Calculated properties

[HSE06+D3] monoclinic N (space group C2/c), at 2 gigapascals: longest distance from N to its first shell of neighbours = 1.101 Å, change in volume = -21.23 %
[DFT (r2SCAN)] tetragonal As2Hf2PdRu (space group I-42d): hole mass (harmonic mean over directions) = 0.286 m_e